Computed values

crystal	theory	shortest distance across the interface [Å]	interface dipole potential [eV]
Ta<sub>2</sub>GaC(0001) [P6<sub>3</sub>/mmc] on a Si<sub>3</sub>Ge(112) [P-4m2] [diamond structure (110)] substrate	r2SCAN+rVV10	2.55	0.33